HSE06 predicts that GaSe2 (space group P-1) has a calculated energy gap of 1.34 eV.
r2SCAN predicts that Fe3Co4Al (space group Im-3m) has a bulk elastic modulus of 202 GPa.